DFT results

At the r2SCAN level, NdCoC2(001) surface in Cc (top layer a half-occupied layer of Nd, then Co and, on the other side, top layer a half-occupied layer of Nd, then C) shows a mean specific surface energy of 2.32 J/m^2 and a tensile surface stress averaged over both faces and all in-plane directions of -0.1 N/m.